Computed values

- GeSi3 (P3m1), neutral Ge vacancy (site 2 of 2), 32-atom cell, Ge-rich: AM05 (remark: doubtful: it includes the strain energy of another functional's geometry) E_f 3.3 eV
- Al₄Ga₃ZnSr₂ (P-4m2), neutral missing Sr atom, 40-atom supercell, elemental reference states: DFT (PBEsol) E_f 3.1 eV